{"compound": "As2BaGaLiO5Sc2Sr2", "space_group": "Cmme", "system": "(151) facet", "method": "r2SCAN", "ionization potential [eV]": 2.99}
{"compound": "GaO4V2", "space_group": "P2/c", "method": "r2SCAN+U", "crystallographic density Dx [g cm⁻³]": 5.28, "E_hull (compound itself excluded from the hull) [meV atom⁻¹]": 14}